Formula & Symmetry & Case & Theory & Remark & Equilibrium activation energy of diffusion by Mo vacancies, from its most stable site (Mo-rich) [eV] & Equilibrium activation energy of diffusion by Mo vacancies, from its most stable site (N-rich) [eV] \\
\hline
MoN (molybdenum mononitride) & Pnma & Y dissolved, rich limits set by the pure elements or spontaneous vacancies, ignoring other compounds & DFT (r2SCAN) & this method missed its lab check; the perfect host can distort, which makes this less sure; this route is in doubt & 3.42 & 2.39 \\